Computed values

crystal & symmetry & method & remark & ΔH_f [eV per atom] \\
\hline
yttrium(III) selenide (Y₂Se₃) & C2/m & r²SCAN+D3(BJ) & doubtful: it includes the strain energy of another functional's geometry & -2.22 \\
ordered AuBr₀.₅I₀.₅ & P-42₁m & PET-MAD-S 1.6+D3(BJ) (machine-learned potential) & - & -0.24 \\
RbCdBiF6 & P312 & DFT-LDA & doubtful: it includes the strain energy of another functional's geometry & -2.53 \\
S₃Se₂TeTi₃ & P3m1 & HSE06+D3(BJ) & doubtful: it includes the strain energy of another functional's geometry & -1.17 \\
ordered K₀.₅Li₁.₅O & Pn-3m & GGA-PBEsol & - & -1.26 \\
Ba₂PbSe₆Si & C2 & AM05 & - & -1.03 \\
CdPb₂Se₆Sn₃ & C2/m & MACE-MPA-0 (machine-learned potential) & - & -0.48 \\
Li₂Na₂SSe & P4mm & GGA-PBEsol & - & -1.20 \\
ZrSn2S2Se4 & P-3m1 & r²SCAN+rVV10 & - & -0.86 \\
AgAuSc & I4mm & DFT-LDA & - & -0.65 \\
Ta5Ru3 & P4/mmm & DFT-LDA & - & -0.23 \\
Ca₂GePd₂Ru₂Si₃ & C2 & AM05 & doubtful: it includes the strain energy of another functional's geometry & -0.75 \\